According to DFT (LDA), ordered Cd0.8Hg0.2S (space group Imm2, No. 44) (ε_biax = +3% in the (001) plane) has a volume of 24.8 Å³/atom.
According to DFT-PBE, Li4MnCo3O8 (space group R-3m, No. 166) (ε_biax = -2% in the (0001) plane) has a strain normal to the (0001) plane of 1.221 %.
At the DFT-PBE level, MnFe2Co (space group P2/m) (-1% biaxial strain in the (001) plane) shows a volume of 11.2 Å³/atom.
At the MACE-MPA-0 (machine-learned potential) level, CsH2SbO4 (space group P21, No. 4) shows a shear modulus (Hill average) of 7.40 GPa, a Young's modulus (Hill average) of 19.37 GPa, a Poisson's ratio (Hill average) of 0.310, a longitudinal speed of sound in a polycrystal of 2.747 km/s, a transverse speed of sound in a polycrystal of 1.442 km/s and an elastic Debye temperature of 180.8 K.
According to DFT-PBE, SrBiFeMnO6 (space group R3) (-3% uniaxial strain along [0001]) has a magnetic moment of 0.80 μB/atom.
At the rev-vdW-DF2 level, CrNbS2Se2 (space group P2/m) (+2.4% uniaxial strain along [010], other dimensions held) shows a density of states within about 0.2 eV of the Fermi level of 0.444 states/eV per atom, a spin polarisation near the Fermi level of 22.06 %, a largest spin moment on one atom of 2.470 μB, an energy relative to the unstrained cell of 4.074 meV/atom and a uniaxial stress, positive in tension of 2.827 GPa.
According to DFT-PBE, SnC2O6 (space group C222) has an electron effective mass of 0.64 m_e.
At the DFT-PBEsol level, SrCd2PAs (space group P4mm, No. 99) shows a formation energy of -0.47 eV/atom.
At the PBE0 level, ordered Ba0.5Ca0.5TiO3 (space group P4/mmm, No. 123) (ordered P4/mmm structure with 67% unlike-atom pairs) shows a calculated band gap of 4.05 eV.
According to DFT-PBEsol, ScBN2 (space group P3m1, No. 156) has a formation energy of -0.82 eV/atom.
At the PET-OMAD-S (machine-learned potential) level, Cu2ZnO4 (space group I41/a, No. 88) (ε_biax = -0.5% in the (110) plane) shows a volume of 10.1 Å³/atom.
According to PBE+D3(BJ), ordered W0.5Mo0.5Se2 (space group P-6m2, No. 187) (ε_biax = +2.4% in the (0001) plane) has a hole mass (harmonic mean over directions) of 0.757 m_e, an energy relative to the unstrained cell of 15.07 meV/atom and a mean in-plane stress, positive in tension of 4.988 GPa.
At the HSEsol level, zinc-blende CdSe (space group F-43m, No. 216) (shear strain of +2.25% between the [001] and [110] directions) shows a calculated band gap of 1.32 eV. In the lab, unstrained CdSe (zincblende, F-43m) shows a band gap of 1.7 eV (300 K).
According to rigid-ion Morse (force field), TiSiO4 (space group Cmmm, No. 65) (ε_biax = +1.5% in the (001) plane) has an energy relative to the unstrained cell of 5.483 meV/atom and a mean in-plane stress, positive in tension of 6.007 GPa.
At the DFT-PBE level, NaBiS2 (space group R-3m, No. 166) shows a lattice constant a of 4.068 Å, a lattice constant c of 20.44 Å, a density of 5.035 g/cm³, a mean distance to the nearest neighbour of 2.877 Å and a shortest distance from Bi to another atom of 2.853 Å.
According to DFT-PBEsol, Ge6SSe2Te3 (space group C2/m, No. 12) (at a pressure of 1.5 GPa) has a volume of 22.5 Å³/atom.